Simulation summary

H interstitial in 5:1:3 (In:Ga:Zn) amorphous In-Ga-Zn oxide, Zn–H–In bridge in charge state 0, Zn–H 1.69 Å, H–In 2.20 Å, min. H···O separation 2.42 Å / r2SCAN (remark: a learned potential made the glass) / q_Bader(H) -0.14 e
splitting of chemisorbed AlHF into adsorbed AlH and a fluorine adatom on Al-terminated Al3Ti(110) / harmonic transition-state theory on r2SCAN+rVV10//rev-vdW-DF2 (remark: the same calculation in rev-vdW-DF2 missed its lab check on barriers) / log10 k_fwd (s⁻¹) at 200 °C 6.7 / log10 k_fwd (s⁻¹) at 300 °C 7.8 / log10 k_fwd (s⁻¹) at 400 °C 8.6 / lg(k_rev/s⁻¹) at 300 °C, site-normalised, unit coverages 11.2
amorphous MoO3 with 4.1 OH per nm² (a model of molybdenum's native oxide), (cyclopentadienyl)trimethoxohafnium adsorbed, 1.46 nm² cell, gas at 10 Pa / transition-state theory on HSE06-D3(BJ)//r2SCAN+rVV10 (remark: not checked against measurements; includes a rearrangement of the surface; one patch of a glass that a learned potential made) / log10 of the equilibrium fractional coverage by the intact molecule at 250 °C, ignoring reactions -4.5
I on Se's site in free-standing monolayer 1T-PtSe2 / HSE06 (remark: a hybrid suits the metal reservoir poorly; a lower bound, as the guest's own compounds aren't counted; not checked against measurements) / neutral defect formation energy under Pt-rich conditions, with μ_I referenced to solid I 0.34 eV / neutral defect formation energy under Se-rich conditions, with μ_I referenced to solid I 1.11 eV
gaseous ZnH(NiPr2), name: (diisopropylamido)hydridozinc / B2GP-PLYP-D3(BJ)//ωB97X-D3(BJ) (remark: not checked against measurements) / ionization energy without geometry relaxation 7.45 eV / adiabatic IE 7.21 eV
wurtzite AlN with Mg on 33.3% of the cation sites and Ta on 16.7% of the cation sites, stress-free, one quasi-random Al24Mg16Ta8N48 cell / r2SCAN / v_L along c at constant D 6.87 km/s
WSSe on WSe2 (bilayer, AbA BcB, S-W-Se bottom to top), sites labeled bottom to top, uppercase for anions and lowercase for cations, strained to the same lattice parameter / rev-vdW-DF2 (remark: not checked against measurements) / Δφ (electrostatic potential in vacuum, above minus below) 564.3 mV / interlayer shear mode (SM) frequency for rigid layers 16.8 cm⁻¹ / interlayer breathing mode of rigid layers 27.0 cm⁻¹
beta-silicon nitride, Mg_Si–Vac_N pair, nitrogen site having 3 silicon neighbours, mean distance 1.73 Å, excess of spin-up over spin-down worth 0 μB at charge -1 and 1 μB at charge -2 / HSE06 / (−/2−) double acceptor level above the valence band 4.33 eV / (−/2−) double acceptor level below the conduction band 1.43 eV
an O vacancy in amorphous In-Ga oxide (In:Ga = 2:1), mean over samples, Fermi level at the conduction band minimum, against ½O2 / DD-PBE0 (remark: a learned potential made the glass; not checked against measurements) / combined formation (lowest) and long-range migration energy, E_f + E_b, in the +2 charge state 3.35 eV
diamond cubic silicon (space group #227), Zn_Si–Cu_i pair, charge +1, spin 1, about C3v symmetry, nucleus: Si with 1 Zn at 2.27 Å and 3 Si at 2.33 Å, 4.11 Å from the atom with the most spin / HSE06 (remark: the ground state is unsure; probably depends on the cell's size; the isotropic part lacks core polarization) / ²⁹Si principal hyperfine coupling constant (smallest in magnitude) 5.45 MHz / median-magnitude eigenvalue of A(²⁹Si) 5.45 MHz / largest-magnitude principal component of A(²⁹Si) 8.21 MHz
α-cristobalite SiO2(101) with 4.9 single silanols per nm², etch step (*O)3Si(SH) + HCl(g) → (*O)3SiCl + H2S(g) (HCl replacing SH), 1.63 nm² cell / rev-vdW-DF2//r2SCAN+rVV10 (remark: r2SCAN+rVV10 missed its lab check on barriers; a higher saddle may lie on the way; a lower path may exist; the saddle covers only a later part of the step; the saddle covers only part of the step) / reverse activation energy relative to the adsorbed products 1.48 eV
amorphous In-Ga-Zn-O (In:Ga:Zn = 2:2:1), Ga atom (bonded to 5 O; 3.63 Å from the defect) at interstitial H (charge -1; as H on metal; nearest metals Zn at 1.6 Å, In at 2.3 Å, In at 2.6 Å, Ga at 3.4 Å and In at 3.6 Å) / r2SCAN (remark: not checked against measurements; a learned potential made the glass; usually not the lowest form at this charge; without the cell's charged background, about 0.2 eV higher per unit of positive charge; with the core hole its sign may differ) / Ga 1s binding energy shift in the initial-state approximation, relative to the Ga mean in the pristine film 0.02 eV / Ga 1s binding energy shift in the initial-state approximation, relative to the same atom without the defect -0.08 eV
reaction 9 AlH3(N(CH3)3)(g) + Co2(CO)8(g) → Co2Al9(s) + 9 N(CH3)3(g) + 8 CO(g) + 27/2 H2(g) / r2SCAN+rVV10//rev-vdW-DF2 (remark: this method missed its lab check, putting depositions too far uphill) / ZPE-uncorrected reaction energy (electronic energies only) 3.56 eV / free energy change of the reaction at 200 °C, 1 bar of each gas -9.74 eV / free energy change of the reaction at 300 °C, 1 bar of each gas -12.29 eV / free energy change of the reaction at 400 °C, 1 bar of each gas -14.85 eV
amorphous In-Ga-Zn-O (In:Ga:Zn = 4:2:3), In atom (neighbours O at 2.15, 2.17, 2.27, 2.28 and 2.31 Å; H at 1.80 Å; nearest metal In at 3.04 Å; 1.8 Å from the defect) at interstitial H (charge -1; as H on metal; nearest metals In at 1.8 Å, Zn at 2.3 Å, In at 2.8 Å, Zn at 3.0 Å and Zn at 3.1 Å) / HSE06 on r2SCAN geometries (remark: such values missed their lab check, which had only other elements; a learned potential made the glass; usually not the lowest form at this charge; the sign means little, as η is near 1) / indium-115 quadrupolar coupling C_Q 242 MHz / EFG tensor asymmetry 0.91
amorphous In-Ga-Zn-O (In:Ga:Zn = 4:1:1), O atom (bonded to 2 In and 1 Ga; 2.77 Å from the defect) at an O vacancy holding two H (charge 0; as two H on metals; the missing O was bonded to 4 In; nearest metals In at 2.2 Å, In at 2.2 Å, In at 2.2 Å, In at 2.3 Å and In at 3.7 Å) / LAK on r2SCAN geometries (remark: such values missed their lab check; a learned potential made the glass; includes a lasting rearrangement of the glass) / nuclear quadrupole coupling constant C_Q of ¹⁷O 5.77 MHz
w-aluminum nitride, Mg_Al, charge 0, spin 1/2, about C3v symmetry, nucleus: Al with 4 N at 1.87 to 1.91 Å, 1.91 Å from the atom with the most spin, mean of 3 alike / PBEsol on HSE06 geometries (remark: the isotropic part lacks core polarization) / isotropic ²⁷Al HFCC -15.6 MHz / axial hyperfine coupling constant b of ²⁷Al with A∥ = a + 2b 0.54 MHz
m-ZrO2 (011) slab in vacuum (P21/c, 8 cation layers), 2 F in place of one O, substitution density 3 per 38 Å² on each surface / r2SCAN+rVV10 (remark: not checked against measurements) / surface excess stress parallel to the cell edge of length 5.13 Å (positive values indicate tension) 0.63 N/m / tension-positive surface stress at right angles to the cell's 5.13 Å side -0.86 N/m / magnitude of the surface shear stress along the 5.13 Å cell edge 1.94 N/m
Si(SiH3)2(OH)–H in an aqueous environment, starting structure, before any attack on the bond at the dash / B3LYP-D4/C-PCM / internuclear distance of the scissile Si–H bond to the leaving group 1.486 Å
wurtzite Al0.67Sc0.33N doped with Be on 6.25% of cation sites and charge-compensated by vacancies on 2.08% of the N sites, stress-free, Al29Sc16Be3N47 SQS supercell, one configuration, monodomain / r2SCAN (remark: the same calculation in r2SCAN+rVV10 missed its lab check) / piezoelectric strain constant d33 20.7 pm/V / piezoelectric strain constant d31 -7.5 pm/V / piezoelectric strain constant d15 -2.9 pm/V / film piezoelectric modulus d33,f under substrate clamping, along c 11.89 pm/V
gas-phase reaction BH2(NHtBu) → BH2 + NHtBu / a collision-limit estimate on ωB97M-V//PBE0-D3(BJ) (remark: not checked against measurements) / maximum possible log10 k∞ at 200 °C, k∞ in s⁻¹ -44.3 / maximum possible log10 k∞ at 300 °C, k∞ in s⁻¹ -33.2 / maximum possible log10 k∞ at 400 °C, k∞ in s⁻¹ -25.3
HfO2 with the monoclinic P21/c structure and 6.25% cationic substitution by Si, film constrained in plane to the (111) net of the polar phase, biaxially strained by +1%, own lowest-energy orientation, alloy modeled by one Hf30Si2O64 SQS / PBEsol (remark: not checked against measurements; the monoclinic phase is strongly distorted) / shortest axis of the pseudocubic unit cell 5.032 Å / median of the three pseudocubic lattice parameters 5.147 Å / long-axis lattice parameter of the pseudocubic cell 5.388 Å
fcc Cu(111) / C54 TiSi2(001) junction, bottom layer first, surface-cell ratio 13:4, at most 2.4% strain, each crystal's close-packed direction rotated by 15° relative to that of the one below, lattice parameters ordered a < b < c / r2SCAN + Landauer transport (remark: this method missed its lab check on sharp joins of pure metals; an idealized interface) / specific resistance 1.87 fΩ m² / mean reflection coefficient for electrons arriving from the bottom Cu layer 72.2 % / mean R for electrons entering the interface from the upper TiSi2 43.5 % / Landauer conductance per unit cross-sectional area 0.3087 ×10¹⁵ S/m²
clean (110) surface of molybdenum, reaction [C4H9S]* + GaMe3 → Me* + [C4H9S]GaMe2 (GaMe3 = trimethylgallium) at a full inhibitor layer of butanethiol (bound by BuSH → C4H9S* + ½ H2; 5.9 per nm²), surface cell area 1.54 nm² / optB88-vdW//r2SCAN+rVV10 (remark: not checked against measurements; a higher saddle may lie on the way; from a constrained structure, not a true saddle) / E_TS − E(separated reactants) 2.40 eV / barrier height measured from the adsorbed state 2.91 eV
4H-silicon carbide, Co_i, 4H polytype, charge 0, spin 1/2, about Cs symmetry, nucleus: C with 4 Si at 1.84 to 1.97 Å and 1 Co at 2.03 Å, 2.03 Å from the atom with the most spin / PBEsol on HSE06 geometries (remark: this charge is never the stable one) / ¹³C Fermi contact term a 2.26 MHz / b(¹³C) (where A∥ = a + 2b) -2.13 MHz / Voronoi atomic spin population ρ 0.029 electrons